Within r2SCAN with HSE06's shift, amorphous Al-Zr-La-O (cation ratio Al:Zr:La = 62:21:17) (remark: a learned potential made the glass) is found to have a theoretical Tauc optical gap of 5.63 eV and an index of refraction at 633 nm of 1.865.
Within r2SCAN+rVV10, amorphous C58H31Si11 at 1.787 g/cm³ (remark: a learned potential made the glass) is found to have a Young's modulus of 93.0 GPa, a mean coordination of 3.35, an average bond length d_avg of 1.626 angstrom, an energy of formation ΔE_f of 0.230 eV per atom and a pressure (p) of 0.30 GPa.
amorphous Al-B-Si-Ba-O (cation ratio Al:B:Si:Ba = 45:27:23:5) was studied in DFT-r2SCAN (remark: a learned potential made the glass), where its static dielectric constant ε_0 equals 6.38.
amorphous Si55Ca18Mg18B9 oxynitride with 30% N was studied in DFT-r2SCAN (remark: a learned potential made the glass), where its static dielectric constant ε_0 equals 8.12.
Within r2SCAN with HSE06's shift, amorphous indium-tellurium-selenium (8 at.% In, 20 at.% Te and 72 at.% Se) (remark: a learned potential made the glass) is found to have an index of refraction at 1550 nm of 3.331.
Within r2SCAN with HSE06's shift, amorphous Ta-Si-Hf-O (cation ratio Ta:Si:Hf = 58:25:17) (remark: a learned potential made the glass) is found to have a theoretical Tauc optical gap of 4.84 eV and an index of refraction at 633 nm of 1.907.
amorphous Al-Hf-La-O (cation ratio Al:Hf:La = 47:29:24) was studied in r2SCAN+rVV10 (remark: a learned potential made the glass), where its ρ equals 6.028 g/cm3, its Young's modulus equals 120 GPa, its average cation coordination number equals 5.63, its average bond length d_avg equals 2.117 angstrom and its energy of formation ΔE_f equals -3.52 eV per atom.
Within r2SCAN with HSE06's shift, amorphous In-Sn-Mg-O (cation ratio In:Sn:Mg = 35:35:30) (remark: a learned potential made the glass) is found to have an index of refraction at 633 nm of 1.996.
Within r2SCAN+rVV10, amorphous Al-B-Zr-O (cation ratio Al:B:Zr = 50:45:5) (remark: a learned potential made the glass) is found to have a ρ of 2.791 g/cm3, a Young's modulus of 94.3 GPa, an average cation coordination number of 4.01, an average bond length d_avg of 1.687 angstrom and an energy of formation ΔE_f of -2.91 eV per atom.
amorphous Al-Ti-O (cation ratio Al:Ti = 53:47) was studied in r2SCAN+rVV10 (remark: a learned potential made the glass), where its ρ equals 3.532 g/cm3, its Young's modulus equals 137 GPa, its average cation coordination number equals 5.09, its average bond length d_avg equals 1.879 angstrom and its energy of formation ΔE_f equals -3.25 eV per atom.
amorphous gallium-germanium-selenium (27 at.% Ga, 18 at.% Ge and 55 at.% Se) was studied in DFT-r2SCAN (remark: a learned potential made the glass), where its static dielectric constant ε_0 equals 14.6.
Within r2SCAN with HSE06's shift, amorphous germanium-silicon-selenium (31 at.% Ge, 38 at.% Si and 31 at.% Se) (remark: a learned potential made the glass) is found to have an index of refraction at 1550 nm of 3.514.